{"formula": "vitreous Zr2Al2O7", "case": "one Ne atom, at one cell's bottleneck, in a ring of 4 Al, 1 Zr and 5 O atoms, centred 0.91 Å from the nearest atom of the undisturbed glass, closest contact Ne to O 2.24 Å", "xc": "PBE0-D3(BJ) on r²SCAN+rVV10 geometries", "remark": "not checked against measurements; a learned potential made the glass; bonds of the glass change", "percolation barrier for permeation through the glass, measured from the free gas [eV]": 3.30, "diffusion energy barrier ΔE_diff (top of the easiest pathway through the glass, with the lowest-energy site as zero) [eV]": 3.02}
{"formula": "vitreous In2O3", "case": "one H2 molecule, at one cell's bottleneck, in a ring of 4 In and 4 O atoms, centred 1.74 Å from the nearest atom of the undisturbed glass, closest contact H to O 1.67 Å", "xc": "PBE0-D3(BJ) on r²SCAN+rVV10 geometries", "remark": "not checked against measurements; a learned potential made the glass; bonds of the glass change; for the intact gas, which may also react with the glass", "percolation barrier for permeation through the glass, measured from the free gas [eV]": 1.85, "diffusion energy barrier ΔE_diff (top of the easiest pathway through the glass, with the lowest-energy site as zero) [eV]": 1.95}
{"formula": "vitreous MgSiO3", "case": "one He atom, at one cell's bottleneck, in a ring of 2 Mg, 3 Si and 5 O atoms, centred 1.82 Å from the nearest atom of the undisturbed glass, closest contact He to Mg 1.88 Å", "xc": "rev-vdW-DF2 on r²SCAN+rVV10 geometries", "remark": "not checked against measurements; a learned potential made the glass", "percolation barrier for permeation through the glass, measured from the free gas [eV]": 0.87, "diffusion energy barrier ΔE_diff (top of the easiest pathway through the glass, with the lowest-energy site as zero) [eV]": 0.89}
{"formula": "amorphous SiBCN network in which 8% of the atoms are hydrogen (simulation cell Si28B24N54C8H10)", "case": "one Xe atom, at one cell's bottleneck, in a ring of 5 Si, 4 B, 1 C and 8 N atoms, centred 1.65 Å from the nearest atom of the undisturbed glass, closest contact Xe to H 2.00 Å", "xc": "r²SCAN+rVV10", "remark": "not checked against measurements; the glass is a bond-switching model", "percolation barrier for permeation through the glass, measured from the free gas [eV]": 1.93, "diffusion energy barrier ΔE_diff (top of the easiest pathway through the glass, with the lowest-energy site as zero) [eV]": 2.16, "ΔZPE (permeation barrier) [eV]": 0.02}
{"formula": "amorphous GeSe", "case": "one Ar atom", "xc": "PBE0-D3(BJ) on r²SCAN+rVV10 geometries", "remark": "not checked against measurements; a learned potential made the glass; in some cells the top is approximate, as no saddle converged, or what the saddle joins is unconfirmed, or the barrier is only a lower bound for its path, or a lower path may be missing", "energy barrier for permeation from the gas phase to the highest saddle point on the most favourable path through the glass, median across 5 simulation cells [eV]": 1.50, "median diffusion activation energy ED (5 cells, maximum along the most favourable pathway through the glass, measured from the most stable site) [eV]": 1.46}
{"formula": "vitreous Na2Si2O5", "case": "one H2O molecule, at one cell's bottleneck, in a ring of 1 Na, 5 Si and 6 O atoms, centred 2.21 Å from the nearest atom of the undisturbed glass, closest contact H to O 1.58 Å", "xc": "r²SCAN+rVV10", "remark": "not checked against measurements; a learned potential made the glass; for the intact gas, which may also react with the glass; a lower path may be missing", "percolation barrier for permeation through the glass, measured from the free gas [eV]": 0.03, "diffusion energy barrier ΔE_diff (top of the easiest pathway through the glass, with the lowest-energy site as zero) [eV]": 1.35, "ΔZPE (permeation barrier) [eV]": 0.14}
{"formula": "amorphous Sc2O3", "case": "one N2 molecule, at one cell's bottleneck, in a ring of 4 Sc and 4 O atoms, centred 0.56 Å from the nearest atom of the undisturbed glass, closest contact N to Sc 2.19 Å", "xc": "r²SCAN on r²SCAN+rVV10 geometries", "remark": "not checked against measurements; a learned potential made the glass; bonds of the glass change; for the intact gas, which may also react with the glass; a lower path may be missing", "percolation barrier for permeation through the glass, measured from the free gas [eV]": 4.49, "diffusion energy barrier ΔE_diff (top of the easiest pathway through the glass, with the lowest-energy site as zero) [eV]": 2.27}
{"formula": "vitreous Al2SiO5", "case": "one Kr atom, at one cell's bottleneck, in a ring of 4 Al, 2 Si and 6 O atoms, centred 1.37 Å from the nearest atom of the undisturbed glass, closest contact Kr to Al 2.60 Å", "xc": "rev-vdW-DF2 on r²SCAN+rVV10 geometries", "remark": "not checked against measurements; a learned potential made the glass; bonds of the glass change", "percolation barrier for permeation through the glass, measured from the free gas [eV]": 4.43, "diffusion energy barrier ΔE_diff (top of the easiest pathway through the glass, with the lowest-energy site as zero) [eV]": 3.95}
{"formula": "vitreous Al3O3N", "case": "one triplet O2 molecule, at one cell's bottleneck, in a ring of 5 Al and 5 O atoms, centred 1.22 Å from the nearest atom of the undisturbed glass, closest contact O to O 1.98 Å", "xc": "PBE0-D3(BJ) on r²SCAN+rVV10 geometries", "remark": "not checked against measurements; a learned potential made the glass; bonds of the glass change; the search can miss sites where the gas takes an electron or reacts; for the intact gas, which may also react with the glass; the gas is partly an ion, which semilocal DFT favours; some of the gas's spin passes to the glass; a lower path may be missing", "percolation barrier for permeation through the glass, measured from the free gas [eV]": 5.58, "diffusion energy barrier ΔE_diff (top of the easiest pathway through the glass, with the lowest-energy site as zero) [eV]": 4.18}
{"formula": "silicon-rich a-SiN:H ([H] = 13 at.%, cell composition Si52N56H16)", "case": "one NH3 molecule, at the bottleneck of one simulation cell, centered 1.72 Å from the nearest atom of the unperturbed glass, shortest guest–host contact N···Si 1.77 Å", "xc": "r²SCAN+rVV10", "remark": "not checked against measurements; the glass is a bond-switching model; bonds of the glass change; for the intact gas, which may also react with the glass; the gas reacts beyond the saddle; a lower path may be missing", "percolation barrier for permeation through the glass, measured from the free gas [eV]": 3.32, "diffusion energy barrier ΔE_diff (top of the easiest pathway through the glass, with the lowest-energy site as zero) [eV]": 1.53, "ΔZPE (permeation barrier) [eV]": 0.18}
{"formula": "vitreous As2Se3", "case": "one N2 molecule, at the bottleneck of one simulation cell, centered 2.19 Å from the nearest atom of the unperturbed glass, shortest guest–host contact N···As 2.99 Å", "xc": "r²SCAN on r²SCAN+rVV10 geometries", "remark": "not checked against measurements; a learned potential made the glass; what the saddle joins is unconfirmed; the barrier is only a lower bound for its path", "percolation barrier for permeation through the glass, measured from the free gas [eV]": 1.21, "diffusion energy barrier ΔE_diff (top of the easiest pathway through the glass, with the lowest-energy site as zero) [eV]": 0.91}
{"formula": "borophosphosilicate glass with three B and two P to 14 Si (modelled as Si28B6P4O75)", "case": "one NH3 molecule, at one cell's bottleneck, in a ring of 9 Si, 1 B, 2 P and 12 O atoms, centred 2.25 Å from the nearest atom of the undisturbed glass, closest contact H to O 2.10 Å", "xc": "PBE0-D3(BJ) on r²SCAN+rVV10 geometries", "remark": "not checked against measurements; the glass is a bond-switching model; the barrier is only a lower bound for its path; a lower path may be missing", "percolation barrier for permeation through the glass, measured from the free gas [eV]": 0.16, "diffusion energy barrier ΔE_diff (top of the easiest pathway through the glass, with the lowest-energy site as zero) [eV]": 1.67}
{"formula": "glassy SiO_x at x = 1.75 (Si40O70 structural model)", "case": "one N2 molecule, at one cell's bottleneck, in a ring of 7 Si and 6 O atoms, centred 2.38 Å from the nearest atom of the undisturbed glass, closest contact N to O 2.63 Å", "xc": "rev-vdW-DF2 on r²SCAN+rVV10 geometries", "remark": "not checked against measurements; the glass is a bond-switching model", "percolation barrier for permeation through the glass, measured from the free gas [eV]": 0.55, "diffusion energy barrier ΔE_diff (top of the easiest pathway through the glass, with the lowest-energy site as zero) [eV]": 0.82}
{"formula": "glassy SiO_x at x = 1.5 (Si44O66 structural model)", "case": "one NH3 molecule, at one cell's bottleneck, in a ring of 10 Si and 4 O atoms, centred 1.7 Å from the nearest atom of the undisturbed glass, closest contact H to O 1.98 Å", "xc": "PBE0-D3(BJ) on r²SCAN+rVV10 geometries", "remark": "not checked against measurements; the glass is a bond-switching model; for the intact gas, which may also react with the glass; a lower path may be missing", "percolation barrier for permeation through the glass, measured from the free gas [eV]": 0.53, "diffusion energy barrier ΔE_diff (top of the easiest pathway through the glass, with the lowest-energy site as zero) [eV]": 1.21}
{"formula": "ordinary-density a-SiO2 constructed with a bond-switching algorithm", "case": "one Cl2 molecule", "xc": "r²SCAN+rVV10", "remark": "not checked against measurements; the glass is a bond-switching model", "energy barrier for permeation from the gas phase to the highest saddle point on the most favourable path through the glass, median across 5 simulation cells [eV]": 1.53, "ZPE-corrected permeation barrier (highest point on the lowest-barrier path through the glass, relative to the free gas, median of 5 cells) [eV]": 1.57, "median diffusion activation energy ED (5 cells, maximum along the most favourable pathway through the glass, measured from the most stable site) [eV]": 1.85, "migration energy Em including zero-point energy (highest point of the easiest path across the glass, relative to the most stable site, 5-cell median) [eV]": 1.88}
{"formula": "vitreous Hf2Si2O5N2", "case": "one N2 molecule, at one cell's bottleneck, in a ring of 2 Hf, 4 Si, 2 N and 4 O atoms, centred 1.79 Å from the nearest atom of the undisturbed glass, closest contact N to O 2.28 Å", "xc": "rev-vdW-DF2 on r²SCAN+rVV10 geometries", "remark": "not checked against measurements; a learned potential made the glass; for the intact gas, which may also react with the glass", "percolation barrier for permeation through the glass, measured from the free gas [eV]": 2.81, "diffusion energy barrier ΔE_diff (top of the easiest pathway through the glass, with the lowest-energy site as zero) [eV]": 2.63}